Computed values

| Formula | System | Theory | Remark | Result |
|---|---|---|---|---|
| pristine Cu(111) | reaction HfCp(NMe2)3 → C11H22HfN3* + H* (by C-H scission; HfCp(NMe2)3 = (cyclopentadienyl)tris(dimethylamido)hafnium) at a full inhibitor layer of CF3COOH (bound by CF3COOH → C2O2F3* + ½ H2; 6.1 per nm²), 1.48 nm² cell, gas at 10 Pa | transition-state theory on optB88-vdW//r2SCAN+rVV10 | not checked against measurements; a higher saddle may lie on the way; a surface atom is drawn up, over an unknown barrier; an unconfirmed saddle; the inhibitors move aside, over an unknown barrier; with estimated vibrations | log10 of the reverse rate constant in s⁻¹ at 250 °C 7.7; decadic logarithm of the reaction probability per incident molecule at 250 °C -17.8 |
| amorphous Al2O3 surface with an OH density of 7.2 nm⁻² | reaction O-H* + Si3H8 → O-SiH(SiH3)2* + H2, 1.11 nm² cell, gas at 10 Pa | transition-state theory on r2SCAN+rVV10 | this method missed its lab check on sticking probabilities; a higher saddle may lie on the way; one patch of a glass that a learned potential made; other bonds change too; the slab has a lower form | log10 of the reverse rate constant in s⁻¹ at 250 °C 1.8; decadic logarithm of the reaction probability per incident molecule at 250 °C -6.9 |
| clean TiN(100) surface | reaction Mo(PhEt)2 → C16H19Mo* + H* (by C-H scission, on the surface's metal atoms; Mo(PhEt)2 = bis(ethylbenzene)molybdenum), 1.16 nm² cell, gas at 10 Pa | transition-state theory on r2SCAN+rVV10 | this method missed its lab check on sticking probabilities; a structure isn't fully relaxed; crowded by its periodic images | log10 of the reverse rate constant in s⁻¹ at 250 °C 11.1; decadic logarithm of the reaction probability per incident molecule at 250 °C -4.4 |
| pristine Ru(0001) | reaction C3H8ClSi* + H2O → SiMe3Cl + OH* at a full inhibitor layer of chlorotrimethylsilane (bound by SiMe3Cl → SiC3H8Cl* + ½ H2; 1.9 per nm²), 1.57 nm² cell, gas at 10 Pa | transition-state theory on rev-vdW-DF2//r2SCAN+rVV10 | r2SCAN+rVV10 missed its lab check on layers' densities and losses; a barrierless path may exist; some of the layer's molecules broke further as it was packed; the reference surface relaxed to a lower form; the surface rearranged as it relaxed | log10 of the reverse rate constant in s⁻¹ at 250 °C 3.3; decadic logarithm of the reaction probability per incident molecule at 250 °C -11.9 |
| pristine W(110) | reaction HfCl4 → HfCl3* + Cl* at a full inhibitor layer of trichloro(propyl)silane (bound by Si(nPr)Cl3 → SiC3H7* + 3 Cl*; 1.3 per nm²), 1.48 nm² cell, gas at 10 Pa | transition-state theory on rev-vdW-DF2//r2SCAN+rVV10 | not checked against measurements; from a constrained structure, not a true saddle; the inhibitors move aside, over an unknown barrier; with estimated vibrations | log10 of the reverse rate constant in s⁻¹ at 250 °C 7.0; decadic logarithm of the reaction probability per incident molecule at 250 °C -0.2 |
| amorphous HfO2 surface with an OH density of 6.7 nm⁻² | reaction O-H* + Ti(NMe2)4 → O-Ti(NMe2)3* + HNMe2 (Ti(NMe2)4 = tetrakis(dimethylamido)titanium), 1.19 nm² cell, gas at 10 Pa | transition-state theory on optB88-vdW//r2SCAN+rVV10 | r2SCAN+rVV10 missed its lab check on sticking probabilities; one patch of a glass that a learned potential made; other bonds change too | log10 of the reverse rate constant in s⁻¹ at 250 °C 7.3; decadic logarithm of the reaction probability per incident molecule at 250 °C 0.0 |
| pristine Mo(110) | reaction MoO2Cl2 → MoO2Cl* + Cl* at a full inhibitor layer of butylamine (bound by BuNH2 → C4H10N* + ½ H2; 5.9 per nm²), 1.54 nm² cell, gas at 10 Pa | transition-state theory on r2SCAN+rVV10 | not checked against measurements; from a constrained structure, not a true saddle; the inhibitors move aside, over an unknown barrier; the rate leaves out the wait in a deeper state, so may be far too fast; the top may be a constrained point on the way into the layer; with estimated vibrations | log10 of the reverse rate constant in s⁻¹ at 400 °C -18.5; decadic logarithm of the reaction probability per incident molecule at 400 °C -15.0 |
| (0001) surface of β-Si3N4 bearing 6.0 Si-H bonds and 6.0 NH groups per square nanometer | reaction Si-H* + RuO4 → Si-(RuO4·H)*, 1.50 nm² cell, gas at 10 Pa | transition-state theory on HSE06-D3(BJ)//r2SCAN+rVV10 | r2SCAN+rVV10 missed its lab check on sticking probabilities | log10 of the reverse rate constant in s⁻¹ at 250 °C -23.3; decadic logarithm of the reaction probability per incident molecule at 250 °C -1.0 |
| amorphous SiO2 surface with an OH density of 4.1 nm⁻² | reaction O-H* + Mo(PhEt)2 → O-Mo(PhEt)(PhEt·H)* (Mo(PhEt)2 = bis(ethylbenzene)molybdenum) at a full inhibitor layer of trimethoxy(propyl)silane (bound by Si(nPr)(OMe)3 + H* → SiC5H13O2* + CH4O; 2.8 per nm²), less one molecule per cell,, 1.45 nm² cell, gas at 10 Pa | transition-state theory on HSE06-D3(BJ)//r2SCAN+rVV10 | not checked against measurements; a spectator ligand has slipped on or left its metal; an unconfirmed saddle; one patch of a glass that a learned potential made; the slab has a lower form; with estimated vibrations | log10 of the reverse rate constant in s⁻¹ at 250 °C 9.4 |
| amorphous MoO3 with 4.1 OH per nm² (a model of molybdenum's native oxide) | reaction [C4H9O3P]H* + HfCl4 → [C4H9O3P]HfCl3* + HCl at a full inhibitor layer of butylphosphonic acid (bound by BuPO3H2 + OH* → PC4H10O3* + H2O; 3.4 per nm²), 1.46 nm² cell, gas at 10 Pa | transition-state theory on rev-vdW-DF2//r2SCAN+rVV10 | not checked against measurements; a chelated product may be lower; from a constrained structure, not a true saddle; one patch of a glass that a learned potential made; with estimated vibrations | log10 of the reverse rate constant in s⁻¹ at 250 °C 10.4 |
| OH-covered Cu2O(100) (5.6 bridging OH per nm²), a model for native Cu oxide | reaction [C2H5O]* + MoCl5 → Cl* + [C2H5O]MoCl4 at a full inhibitor layer of ethanol (bound by EtOH + OH* → C2H5O* + H2O; 5.6 per nm²), 1.43 nm² cell, gas at 10 Pa | transition-state theory on r2SCAN+rVV10 | not checked against measurements; from a constrained structure, not a true saddle; other bonds change too; with estimated vibrations | log10 of the reverse rate constant in s⁻¹ at 400 °C 6.2 |